Computed values

C dangling bond (backed by three C, a C on a Si site of the top layer) with added S near the interface of SiO2 on the polar faces of 4H-SiC (model 4), 1.1 Å deep in 4H-SiC, interface 1, Si-face (0001) 4H-SiC/SiO2 | HSE (remark: one site in one model; a lower structure may be missing; its depth differs with its charge; this method missed its lab check) | transition level above valence band of 4H-SiC (0/-1) 2.19 eV